## oxygen-deficient ferroelectric o-phase HfO<sub>2</sub> (Pca2_1), uncompensated, O-site vacancy fraction 1.56%, coherent with the polar phase's (001) plane at 0% biaxial strain, in its own energetically preferred orientation, Hf<sub>32</sub>O<sub>63</sub> simulation cell
r2SCAN results
remark: not checked against measurements
relative energy with respect to the ferroelectric Pca2_1 film: 0.0 meV per formula unit